Simulation summary

Al2In2Ba (I4/mmm), (001) surface / r2SCAN meta-GGA / E_vac − EF 2.41 eV
Si2Te3 (P-31m), (0001) surface / r²SCAN+rVV10 / E_vac − EF 4.72 eV
CrHfB4 (Cmmm), (010) surface / r2SCAN meta-GGA / E_vac − EF 4.58 eV
Ni2LiSi (Fm-3m), (210) surface, NSP calculation / r2SCAN meta-GGA / E_vac − EF 3.80 eV
Sc12Co6Al (Im-3), (310) surface / r2SCAN meta-GGA / E_vac − EF 3.50 eV
Al2ZnHf (P4/mmm), (101) surface / r²SCAN+rVV10 / E_vac − EF 4.12 eV
In3Mg2Y (Cmmm), (131) surface / r2SCAN meta-GGA / E_vac − EF 3.80 eV
Ni2SmGe2 (I4/mmm), (116) surface, NSP calculation / r2SCAN meta-GGA / E_vac − EF 3.96 eV